We ran HSE06 hybrid DFT on the (110) surface of Ca3ZrPd4 (P4/mmm) (12.0 Å thick film) (remark: doubtful) and found that its density of states within about 0.2 eV of the Fermi energy is 0.439 states/eV per atom.